First-principles data

[RPBE] W substituting for Ir at the Σ5 (310)[001] symmetric tilt grain boundary in IrAl with the CsCl structure, solute coverage of one atom per 0.85 nm² (remark: not checked against measurements): segregation energy from a substitutional site in bulk IrAl (negative if bound) (most stable site) = -0.33 eV
[r2SCAN meta-GGA] substitutional W on Ir sites at the IrAl(110)/O-terminated α-quartz SiO2(0001) coincidence interface, interfacial solute density of one atom per 1.27 nm², 10:6 surface cells in coincidence at 0°, SiO2 side strained by 1.4% and -0.6% (remark: not checked against measurements; an idealized interface, with no sites tried inside the SiO2; the partner has distorted; the host has moments that may be an artifact): segregation energy from a substitutional site in bulk IrAl (negative if bound) (most stable site) = -3.13 eV